Calculated properties

Compound; Functional; Remark; Enthalpy barrier at 298 K with respect to the free reactants on the singlet potential energy surface [kJ mol⁻¹]
gas-phase protolysis Hf(N(CH3)2)3Cp + HI → Hf(N(CH3)2)3I + CpH; PW6B95-D3(BJ)//ωB97X-D3(BJ); "the same calculation in ωB97M-V missed its lab check on activation energies; a far lower saddle may exist"; 106.8